Calculated properties

According to PBEsol, vanadium on the U site in USiS in P4/nmm (1 in 8) has a density of states within about 0.4 eV of the Fermi level of 1.473 states/eV per atom, a spin polarisation near the Fermi level of 47.72 %, a net spin moment of the cell of 12.25 μB and a largest spin moment on one atom of 1.662 μB.

At the HSE06 level, the (110) surface of V4CrIr5 in P4/mmm (7.6 Å film) shows a work function of 4.91 eV.

At the LDA level, CrNi3Te4 in P-43m shows a density of states within about 0.4 eV of the Fermi level of 0.867 states/eV per atom and a largest spin moment on one atom of 0.000 μB.

At the HISS level, the (100) surface of Pb4CdS5 in Immm (4.1 Å film) (remark: doubtful: it includes the strain energy of another functional's geometry) shows a surface energy of 0.18 J/m².

According to r²SCAN, the (001) surface of CaNiGa2 in Cmcm (6.9 Å film) (remark: doubtful) has a density of states within about 0.2 eV of the Fermi level of 0.454 states/eV per atom.

At the vdW-DF2 level, an In_Ga center (8-fold site) in SrLaGa2 in P-1 (1 in 16) shows a density of states within about 0.4 eV of the Fermi level of 0.892 states/eV per atom.

At the r²SCAN level, a Pb_Sc^{0} center in Heusler ScPd2Pb (32-atom cell) shows a density of states within about 0.4 eV of the Fermi level of 0.453 states/eV per atom.

At the GAM level, the (100) surface of KAuCl2 in C2/m (8.1 Å film) shows a surface energy of 0.08 J/m².